formula; space group; theory; remark; enthalpy of mixing ΔH_mix from the Cmmm end members MnPt3O6 and MnPd3O6 [meV per atom]
MnPd2PtO6; Cmmm; r2SCAN meta-GGA; doubtful: the cell and its end members may not have kept one structure; 12.92